1. MoCp adsorbed on Si-terminated tetragonal MoSi2(112): rev-vdW-DF2 shortest Mo-Si distance (adsorbate Mo, surface Si) 2.53 Å, shortest Mo(adsorbate)–Mo(surface) bond length 3.27 Å, maximum Mo-C bond length within the adsorbate 2.33 Å, C–C bond length in the adsorbate 1.43 Å